Task: estimate the HSE06+D3(BJ) result for As substituting for S in WMoSSe3 in R3m (1 in 4).
Answer: computed largest energy gap near the Fermi level 0.790 eV and computed E_gap (HOMO-LUMO) 0.000 eV

Q: What does HSE06 give for substitutional I on the Te site (I_{Te}) (site 1 of 4) in Cd3STe2 in P1, #1 (site fraction 1/8) (remark: doubtful: it includes the strain energy of another functional's geometry)?
A: The energy of substitution is 0.83 eV.

Task: estimate the SevenNet-l3i5 (machine-learned potential) result for NaNdSe2 (11-20) in R-3m, #166 (8.4 Å thick).
Answer: surface energy 0.64 J/m2

Q: What does GAM give for vanadium(III) fluoride (001) in Pnma, #62 (7.8 Å thick)?
A: The near-Fermi-level density of states (DOS, window half-width ≈ 0.2 eV) is 0.469 states/eV per atom, the spin polarization near the Fermi level is 100 % and the maximum atom-resolved spin moment is 2.270 Bohr magnetons.

Q: What does BEEF-vdW give for CoFe6 (001) in I4/mmm, #139 (9.8 Å thick)?
A: The work function is 4.09 eV.

Q: What does PBEsol give for Ga4ScZr (010) in Imm2, #44 (13.1 Å thick)?
A: The near-Fermi-level density of states (DOS, window half-width ≈ 0.2 eV) is 0.557 states/eV per atom.

Task: estimate the MACE-MPA-0 (machine-learned potential) result for Co6MnMo in Amm2, #38.
Answer: atomic volume 11.4 Å3/atom

Task: estimate the LDA result for LaRhSn2 (001) in Cmcm, #63 (9.2 Å thick).
Answer: near-Fermi-level density of states (DOS, window half-width ≈ 0.2 eV) 0.745 states/eV per atom

Task: estimate the HSE06 result for substitutional Si on the Ge site (Si_{Ge}) (site 4 of 6) in C4Ge3 in Cm, #8 (site fraction 1/18).
Answer: near-Fermi-level density of states (DOS, window half-width ≈ 0.4 eV) 0.125 states/eV per atom

Q: What does vdW-DF-C09 give for N substituting for O (5-fold site) in Ca6TiO8 in Fm-3m (6.25% N) (remark: doubtful: the cells may be in different spin or electronic states, so their differences needn't come from the stated change)?
A: The maximum atom-resolved spin moment is 0.654 Bohr magnetons.

Task: estimate the r2SCAN+rVV10+SOC result for Hg2MgSe3 in Cm, #8.
Answer: ΔE_f -0.64 eV atom⁻¹

Task: estimate the HSE06 result for P substituting for As in Ti2NiAs in P-1 (1 in 8).
Answer: near-Fermi-level density of states (DOS, window half-width ≈ 0.4 eV) 0.502 states/eV per atom

Task: estimate the N12 result for Pb substituting for Ag (10-fold site) in LaAg9Zn3 in P-1 (1 in 18) (remark: doubtful: it includes the strain energy of another functional's geometry).
Answer: energy of substitution 0.49 eV

Task: estimate the r²SCAN result for substitutional As on the Te site (As_{Te}) (site 1 of 7) in Cd4Hg3Te7 in Cm, #8 (site fraction 1/21).
Answer: cell length a 8.007 angstrom, b lattice parameter 4.622 angstrom, lattice parameter c 26.55 angstrom, average distance from the dopant site to its 4 nearest neighbors 2.591 angstrom and ΔV_atom/V_atom -1.211 %

Q: What does PBEsol give for a neutral Zr-on-Pb antisite (Zr_{Pb}) in CPbZr2 MAX phase (supercell size: 32 atoms, reference: pure elements) (remark: doubtful)?
A: The formation energy E_f is 1.40 eV.

Task: estimate the BEEF-vdW result for a slab cut parallel to the (10-10) plane of NiZn3Zr2 (about 9 Å thick, orientation given in the ordered crystal's axes, with silver in place of the outermost zinc).
Answer: net magnetization 0.19 μB per atom

Task: estimate the MACE-MPA-0 (machine-learned potential) result for a neutral vacancy on the Pd sublattice (V_{Pd}) (4-fold site) in Pd5S2 in P-1, #2 (28-atom cell, S-rich growth conditions).
Answer: formation energy E_f -0.06 eV

Q: What does r²SCAN give for NbPRu (010) in Pnma, #62 (5.6 Å thick)?
A: The ⟨d_NN⟩ is 2.395 angstrom, the film thickness t from the outermost nuclear positions is 3.842 angstrom and the separation of the closest pair of atoms is 2.215 angstrom.

Task: estimate the OFR2 result for substitutional Si on the C site (Si_{C}) in COTi2 in I41/amd, #141 (site fraction 1/8) (remark: doubtful: it includes the strain energy of another functional's geometry).
Answer: energy of substitution 4.32 eV

Task: estimate the DD-r2SCANH result for Ti substituting for Ag in chalcopyrite AgGaS2 in I-42d (1 in 8) (remark: doubtful: the moment doesn't fit the electron count, so bands are partly filled on this k-mesh).
Answer: computed largest energy gap near the Fermi level 1.033 eV, computed E_gap (HOMO-LUMO) 0.000 eV, total magnetization of the cell 2.75 Bohr magnetons and maximum atom-resolved spin moment 1.643 Bohr magnetons
Measurements on undoped AgGaS2 (I-42d) find a band gap of 2.73 eV (direct).

Task: estimate the r2SCAN+D3(BJ)-ATM result for lanthanum monoxide in I-43m, #217.
Answer: ΔE_f -3.00 eV atom⁻¹

Task: estimate the r²SCAN result for Ag2CdS2Se2Si in Fmm2, #42.
Answer: atomic volume 23.9 Å3/atom

Q: What does r2SCAN+rVV10 give for substitutional Li on the Sn site (Li_{Sn}) in α-PbO2-type stannic oxide in Pbcn, #60 (site fraction 1/16)?
A: The total magnetization of the cell is 3 Bohr magnetons and the maximum atom-resolved spin moment is 0.772 Bohr magnetons.

Task: estimate the EV93 result for substitutional Cs on the Ba site (Cs_{Ba}) (next to 8 As and 6 Pd) in As3Ba2Pd3 in Immm, #71 (site fraction 1/8).
Answer: near-Fermi-level density of states (DOS, window half-width ≈ 0.4 eV) 0.397 states/eV per atom